{"compound": "V5Pd", "space_group": "Cmmm", "system": "[001] axis strained by -2.25%, remaining dimensions unchanged", "method": "r²SCAN+rVV10", "electronic density of states near the Fermi level (within about 0.2 eV) [states/eV per atom]": 0.808, "energy difference ΔE with respect to the unstrained lattice [meV per atom]": 6.896, "σ (uniaxial, tension positive) [GPa]": -7.599}
{"compound": "BaVNiP2", "space_group": "I-4m2", "system": "(110) biaxial strain, ε = -0.8%", "method": "HSE06", "electronic density of states near the Fermi level (within about 0.2 eV) [states/eV per atom]": 0.149, "electron spin polarization in an energy window around EF [%]": 71.42, "maximum atom-resolved spin moment [μ_B]": 1.604}
{"compound": "TaZnSi2", "space_group": "P4/mmm", "system": "on the lattice of TaZnAl2", "method": "r²SCAN+rVV10", "electronic density of states near the Fermi level (within about 0.2 eV) [states/eV per atom]": 0.579}
{"compound": "PdNiSn4", "space_group": "P4/mmm", "method": "LDA (VWN)", "electronic density of states near the Fermi level (within about 0.2 eV) [states/eV per atom]": 0.455}
{"compound": "Mn6N", "space_group": "P-31m", "method": "HSE06", "electronic density of states near the Fermi level (within about 0.2 eV) [states/eV per atom]": 0.623, "shear modulus (VRH average) [GPa]": 144.2, "polycrystalline Young's modulus (Hill) [GPa]": 379.9, "elastic tensor component C11 [GPa]": 522.3, "elastic tensor component C12 [GPa]": 225.7, "elastic tensor component C13 [GPa]": 278.6}
{"compound": "PdCu4Bi", "space_group": "F-43m", "method": "r²SCAN", "electronic density of states near the Fermi level (within about 0.2 eV) [states/eV per atom]": 0.380}
{"compound": "Mg2Pd3Sb", "space_group": "P-3m1", "system": "(0001) biaxial strain, ε = +1.2%", "method": "r²SCAN", "electronic density of states near the Fermi level (within about 0.2 eV) [states/eV per atom]": 0.330, "half-trace of the in-plane stress tensor (compression negative) [GPa]": 2.486}
{"compound": "platinum", "space_group": "I4/mmm", "method": "HSE06", "electronic density of states near the Fermi level (within about 0.2 eV) [states/eV per atom]": 0.790, "average Fermi velocity [10⁵ m/s]": 9.342}
{"compound": "SnGe3", "space_group": "R3m", "system": "+1% biaxial strain in the (0001) plane", "method": "optB88-vdW", "electronic density of states near the Fermi level (within about 0.2 eV) [states/eV per atom]": 0.094, "energy difference ΔE with respect to the unstrained lattice [meV per atom]": 2.053, "half-trace of the in-plane stress tensor (compression negative) [GPa]": 1.083}
{"compound": "rock-salt NbC", "space_group": "Fm-3m", "method": "LDA", "electronic density of states near the Fermi level (within about 0.2 eV) [states/eV per atom]": 0.362, "average Fermi velocity [10⁵ m/s]": 8.086, "orientationally averaged unscreened plasma frequency [eV]": 7.506, "product of resistivity and electron mean free path, averaged over directions [10⁻¹⁶ Ω m²]": 7.128}
{"compound": "TaWNb2C4", "space_group": "Pmm2", "system": "at the lattice parameters of TaWMo2C4", "method": "r²SCAN-L", "electronic density of states near the Fermi level (within about 0.2 eV) [states/eV per atom]": 0.622}
{"compound": "Fe2Co", "space_group": "P-3m1", "system": "(0001) biaxial strain, ε = +3%", "method": "r²SCAN", "electronic density of states near the Fermi level (within about 0.2 eV) [states/eV per atom]": 0.384, "electron spin polarization in an energy window around EF [%]": -32.62, "maximum atom-resolved spin moment [μ_B]": 2.997, "energy difference ΔE with respect to the unstrained lattice [meV per atom]": 25.89, "half-trace of the in-plane stress tensor (compression negative) [GPa]": 11.60}
{"compound": "MgVN2", "space_group": "R-3m", "method": "HSE06", "electronic density of states near the Fermi level (within about 0.2 eV) [states/eV per atom]": 0.455, "average Fermi velocity [10⁵ m/s]": 3.978}
{"compound": "InAl3N3As", "space_group": "P3m1", "method": "r²SCAN", "electronic density of states near the Fermi level (within about 0.2 eV) [states/eV per atom]": 0.103}
{"compound": "HfAuCu4", "space_group": "F-43m", "system": "(001) biaxial strain, ε = -1%", "method": "mBEEF", "electronic density of states near the Fermi level (within about 0.2 eV) [states/eV per atom]": 0.488}
{"compound": "MgRhCu2", "space_group": "I-4m2", "method": "LDA+SOC", "electronic density of states near the Fermi level (within about 0.2 eV) [states/eV per atom]": 0.474, "average Fermi velocity [10⁵ m/s]": 4.894}
{"compound": "Sc3Sb2Se", "space_group": "Immm", "method": "LDA (VWN)", "electronic density of states near the Fermi level (within about 0.2 eV) [states/eV per atom]": 0.402}
{"compound": "CoNiSn4", "space_group": "R-3m", "method": "r²SCAN", "electronic density of states near the Fermi level (within about 0.2 eV) [states/eV per atom]": 0.338}
{"compound": "L12 Ni3Sn", "space_group": "Pm-3m", "method": "PBEsol+SOC", "electronic density of states near the Fermi level (within about 0.2 eV) [states/eV per atom]": 0.699}
{"compound": "VW", "space_group": "Fd-3m", "system": "(111) biaxial strain, ε = +0.75%", "method": "r²SCAN+SOC", "electronic density of states near the Fermi level (within about 0.2 eV) [states/eV per atom]": 0.923, "average Fermi velocity [10⁵ m/s]": 4.901, "energy difference ΔE with respect to the unstrained lattice [meV per atom]": 1.455, "half-trace of the in-plane stress tensor (compression negative) [GPa]": 2.139}
{"compound": "VMnIrNi", "space_group": "Pmmm", "system": "-1% uniaxial strain along [100]", "method": "optB88-vdW", "remark": "doubtful", "electronic density of states near the Fermi level (within about 0.2 eV) [states/eV per atom]": 0.941, "average Fermi velocity [10⁵ m/s]": 2.992, "electron spin polarization in an energy window around EF [%]": 0.31, "maximum atom-resolved spin moment [μ_B]": 2.345}
{"compound": "Y4NiCu3", "space_group": "P4/mmm", "system": "at the lattice parameters of Sc4NiCu3", "method": "optB86b-vdW", "electronic density of states near the Fermi level (within about 0.2 eV) [states/eV per atom]": 0.629}
{"compound": "BaLiSi", "space_group": "P6_3/mmc", "method": "GGA-PBEsol", "electronic density of states near the Fermi level (within about 0.2 eV) [states/eV per atom]": 1.517, "shear modulus (VRH average) [GPa]": 6.21, "polycrystalline Young's modulus (Hill) [GPa]": 17.38, "elastic tensor component C11 [GPa]": 49.94, "elastic tensor component C12 [GPa]": 24.11, "elastic tensor component C13 [GPa]": 24.99}
{"compound": "MnP-type NiSi", "space_group": "Pnma", "system": "+1% uniaxial strain along [100]", "method": "HSE12", "electronic density of states near the Fermi level (within about 0.2 eV) [states/eV per atom]": 0.195, "energy difference ΔE with respect to the unstrained lattice [meV per atom]": 0.692, "σ (uniaxial, tension positive) [GPa]": 1.263}
{"compound": "InGaBi2", "space_group": "P3m1", "method": "SCAN", "electronic density of states near the Fermi level (within about 0.2 eV) [states/eV per atom]": 0.095}
{"compound": "CrB-type niobium monoboride", "method": "r²SCAN", "electronic density of states near the Fermi level (within about 0.2 eV) [states/eV per atom]": 0.231, "average Fermi velocity [10⁵ m/s]": 6.121, "orientationally averaged unscreened plasma frequency [eV]": 4.934, "product of resistivity and electron mean free path, averaged over directions [10⁻¹⁶ Ω m²]": 14.09}
{"compound": "RhCu2In", "space_group": "P4/mmm", "method": "HSE06", "electronic density of states near the Fermi level (within about 0.2 eV) [states/eV per atom]": 0.188, "average Fermi velocity [10⁵ m/s]": 7.898}
{"compound": "Ta2NbMo5", "space_group": "C2/m", "method": "GGA-PBEsol", "electronic density of states near the Fermi level (within about 0.2 eV) [states/eV per atom]": 0.497, "shear modulus (VRH average) [GPa]": 103.3, "polycrystalline Young's modulus (Hill) [GPa]": 272.2, "Poisson's ratio νH in the Hill approximation": 0.318, "longitudinal wave velocity of the polycrystalline aggregate [km s⁻¹]": 5.664, "transverse sound velocity vt of the polycrystalline aggregate [km s⁻¹]": 2.926}
{"compound": "RuCo2Al3", "space_group": "P4/mmm", "method": "GGA-PBEsol", "electronic density of states near the Fermi level (within about 0.2 eV) [states/eV per atom]": 0.456, "shear modulus (VRH average) [GPa]": 123.9, "polycrystalline Young's modulus (Hill) [GPa]": 308.1, "elastic tensor component C11 [GPa]": 331.5, "elastic tensor component C12 [GPa]": 129.3, "elastic tensor component C13 [GPa]": 131.4}
{"compound": "Nb5Pd", "space_group": "Cmmm", "method": "r²SCAN", "electronic density of states near the Fermi level (within about 0.2 eV) [states/eV per atom]": 0.826}
{"compound": "VW2C2", "space_group": "Immm", "method": "HSE06", "electronic density of states near the Fermi level (within about 0.2 eV) [states/eV per atom]": 0.304}
{"compound": "Ti3Cu2Zn", "space_group": "P4/mmm", "system": "on the lattice of Sc3Cu2Zn", "method": "LAK", "electronic density of states near the Fermi level (within about 0.2 eV) [states/eV per atom]": 0.647, "electron spin polarization in an energy window around EF [%]": 3.28, "maximum atom-resolved spin moment [μ_B]": 0.797}